Computed values

We ran r2SCAN on Al substituting for Si at the coincidence interface of tetragonal MoSi2(110) with N-terminated TiN(111) (most stable site, one solute atom per 0.71 nm², matched at 4:9 surface cells, rotated by 0.1°, TiN strained by 0.9% and 0.6%) (remark: an idealized interface, with no sites tried inside the TiN) and found that its shortest Al-N distance from the solute is 1.93 Å, its shortest Al-Mo distance from the solute is 2.54 Å, its Bader charge of the Al solute is 2.17 e, its Hirshfeld magnetic moment of the Al solute is 0.00 μB and its Voronoi volume of the Al solute is 12.9 Å³.
When the recoil ejection of Al2Cl5 from the surface of hydroxylated α-Al2O3(0001), with 15.3 bridging OH per nm², then modified (OH replaced by Cl: 15.3 per nm²) (kick along the outward normal to the group Al2Cl5 as a whole, which has 2 Al-Cl bonds to the surface and whose Al lies 1.71 Å below the highest atom, 1.37 nm² cell at 0 K, one trajectory after a recoil of 3.395 eV, the departing fragment being the kicked atoms with any ligands that hung on them, less any that have broken away) is calculated with r2SCAN molecular dynamics, the force pulling the departing fragment back (at 266.04 fs) is 0.25 eV/Å, the force pulling the departing fragment back (at 317.03 fs) is 0.34 eV/Å, the force pulling the departing fragment back (at 368.03 fs) is 0.23 eV/Å, the force pulling the departing fragment back (at 425.03 fs) is 0.72 eV/Å, the force pulling the departing fragment back (at 497.03 fs) is 0.98 eV/Å and the force pulling the departing fragment back (at 617.02 fs) is 0.57 eV/Å.
When RuAl (CsCl-type) Σ7(321)[-111] STGB with P substituted for Al (1.0 solute atoms per nm²) is calculated with PBEsol (remark: not checked against measurements), the segregation energy from the same sort of site in bulk RuAl (negative if bound) (most stable site) is -0.54 eV.
We ran r2SCAN on the silicon–nitrogen complex (Si_La–N_O) in A-type La2O3 (charge 0, at a 4-fold site of O, C1 but nearly Cs symmetry, local vibrational mode: the 3rd highest of 5) (remark: its lab check passed, but had no case like this) and found that its harmonic wavenumber is 765 cm-1, its harmonic wavenumber (³⁰Si in place of ²⁸Si at the defect's Si) is 762 cm-1 and its harmonic wavenumber (¹⁵N in place of ¹⁴N at the defect's N) is 762 cm-1.
When Ta45Si30C25 as a non-crystalline solid (melt-quenched) is calculated with r2SCAN on PBEsol geometries (remark: some light atoms bonded to each other; a learned potential made the glass), the rough share of the projected density of states at the Fermi level (on Ta) is 85 %, the rough share of the projected density of states at the Fermi level (on Si) is 8 % and the rough share of the projected density of states at the Fermi level (on C) is 6 %.
When the tungsten–silicon complex (W_Hf–Si_Hf) in ordered Hf0.5Zr0.5O2 (Pc) (polar orthorhombic phase, Hf and Zr in alternate (001) planes, charge -1, spin 3/2, about C1 symmetry, nucleus: O with 1 Zr at 2.09 Å, 1 W at 2.13 Å and 1 Hf at 2.14 Å, 2.13 Å from the atom with the most spin) is calculated with r2SCAN on HSE06 geometries (remark: the sign means little, as η is near 1), the quadrupole coupling eQVzz/h of ¹⁷O is -1.90 MHz.
When Sb-substituted diamond (Fd-3m, Sb/(Sb+C) = 0.781%, Sb content 1.4×10²¹ cm⁻³) (periodic array of neutral dopants, at the undoped r2SCAN lattice, site symmetry -43m) is calculated with r2SCAN (remark: not checked against measurements), the mean nearest-neighbor distance of Sb is 1.872 Å, the displacement of Sb from the lattice site is 0.00 Å and the mean nearest-neighbor distance of the replaced atom in the undoped host is 1.541 Å.
We ran TASK on the P_Si–H complex near the Si(001)/SiO2 interface (2.7 Å into the Si from interface 1) (remark: one site in one model; a metastable level in HSE06; includes a wider rearrangement of the stack; its depth differs with its charge; the same calculation in HSE06 missed its lab check) and found that its transition level above valence band of Si (+2/+1) is 0.13 eV.
When an MFM capacitor at V = 0 (film: Pca21 Hf0.5Zr0.5O2 (001), both electrodes: TiN (111) with Ti termination) (8 cation planes thick, ordered alloy, rock-salt TiN strained to fit the film, single domain, polarization counted from cubic fluorite, with Ga in place of all the outermost cations and 1/2 O removed for each outermost cation at its top interface, polarized away from the top interface, planes counted from the interface that the polarization points away from) is calculated with r2SCAN+rVV10 (remark: not checked against measurements; an interface reacted; the film became distorted at an interface), the out-of-plane polar cation-anion offset in cation plane 2 is 0.28 Å, the out-of-plane polar cation-anion offset in cation plane 3 is 0.18 Å, the out-of-plane polar cation-anion offset in cation plane 4 is 0.20 Å, the out-of-plane polar cation-anion offset in cation plane 5 is 0.20 Å, the out-of-plane polar cation-anion offset in cation plane 6 is 0.21 Å and the out-of-plane polar cation-anion offset in cation plane 7 is 0.13 Å.
When gaseous InMe2(OH2) (name: aquadimethylindium) is calculated with binary-encounter-Bethe (BEB) theory on Hartree-Fock orbitals with an ωB97M-V threshold (remark: this method missed its lab check), the peak total electron-impact ionization cross section is 13.0 Å².
When the elementary step N2O* → NO* + N* on CO-covered Mo(110) with 10.7 preadsorbed CO per nm² (1.12 nm² cell) is calculated with rev-vdW-DF2 (remark: this method missed its lab check on clean surfaces' barriers; the barrier may be too high, as the path starts above the reactants' lowest state; the clean surface's value is doubtful), the energy of the transition state less that on the clean surface, both relative to the gas is 1.68 eV.
We ran r2SCAN on the titanium–beryllium complex (Ti_Si–Be_Si) in 4H-SiC (P63mc) (4H polytype, charge -2, on the Si site with 4 C at 1.89 to 1.90 Å and the Si site with 4 C at 1.88 to 1.89 Å, atom: C with 2 Si at 1.81 Å, 1 Be at 1.91 Å and 1 Ti at 1.93 Å, 1.9 Å from the defect) and found that its Bader charge of C (ground state) is -2.43 e and its change in the Bader charge of C (from the perfect crystal) is 0.30 e.